As2BaPt2 in P4/nmm, No. 129 | DFT-r2SCAN | theoretical density: 10.68 g/cc | decomposition energy (negative if stable): 72 meV per atom | cohesive energy: 4.67 eV/atom | N(E_F): 0.61 per eV per atom